DFT results

| Crystal | Symmetry | Theory | Remark | Mean electron effective mass [electron masses] |
|---|---|---|---|---|
| Sc4GaN5 | Immm | GGA-PBEsol | - | 0.27 |
| CdCo2F6 | P-31m | r²SCAN+rVV10 | - | 0.49 |
| InGaAl6P4As4 | Imm2 | GGA-PBEsol | - | 0.31 |
| CsAlSe2 | C2/c, monoclinic | DFT-LDA | - | 0.26 |
| Y4Ag4Se3STe4 | Pm | r²SCAN+D3(BJ) | doubtful | 0.59 |
| ScBiTe3 | R3m, rhombohedral | rev-vdW-DF2 | - | 1.13 |
| W2S2SeTe | Cm | r²SCAN | doubtful | 0.49 |
| InSiO3 | P-31m, trigonal | mBEEF | - | 0.37 |